With DFT-LDA, we obtain for Ti5TeS3 [No. 8] a DOS near EF (about ±0.2 eV) of 0.778 states/eV per atom.

With SOGGA11, we obtain for W2CoPt2Si4 [No. 156] a DOS near EF (about ±0.2 eV) of 0.502 states/eV per atom.

With GGA-PBEsol, we obtain for FePt6Hg [P4/mmm] a DOS near EF (about ±0.2 eV) of 0.826 states/eV per atom, a near-EF spin polarization of -4.46 %, a maximum local spin moment of 3.186 μ_B and a mL (most magnetic element) of 0.041 μ_B.

With r²SCAN, we obtain for Ni3AgSn2Sb [Cm] (at 8 GPa) a DOS near EF (about ±0.2 eV) of 0.391 states/eV per atom.

Calculations on PtNi4 [I4/m] (+2.4% biaxial strain in the (001) plane) with PBEsol+SOC yield a DOS near EF (about ±0.2 eV) of 1.596 states/eV per atom, a maximum local spin moment of 0.617 μ_B and a largest orbital moment magnitude on any atom of 0.105 μ_B.

With HISS+SOC, we obtain for Zr3Ti3CoSeS [No. 174] a DOS near EF (about ±0.2 eV) of 0.372 states/eV per atom.

Calculations on EuCu4P3 [No. 123] with LDA+U yield a DOS near EF (about ±0.2 eV) of 0.255 states/eV per atom, a near-EF spin polarization of -3.77 % and a maximum local spin moment of 6.688 μ_B.

With DFT-LDA, we obtain for ordered AlSe0.2S0.8 [No. 71] a DOS near EF (about ±0.2 eV) of 0.423 states/eV per atom.

Calculations on Sn2CdS3 [I4/mmm] with r²SCAN+rVV10 yield a DOS near EF (about ±0.2 eV) of 0.045 states/eV per atom.

Calculations on Pb4Rh2Au2CN [No. 139] with OFR2 (remark: doubtful) yield a DOS near EF (about ±0.2 eV) of 0.385 states/eV per atom.

With DFT-LDA, we obtain for Cu3Pd3In2SnSb [Pm] a DOS near EF (about ±0.2 eV) of 0.294 states/eV per atom.

Calculations on Nb7Sn [No. 139] with GGA-PBEsol yield a DOS near EF (about ±0.2 eV) of 1.161 states/eV per atom, a modulus of rigidity (Hill average) of 43.71 GPa, a modulus of elasticity (Hill average) of 121.0 GPa, an elastic modulus C11 of 249.1 GPa, an elastic modulus C12 of 132.2 GPa and an elastic modulus C13 of 143.8 GPa.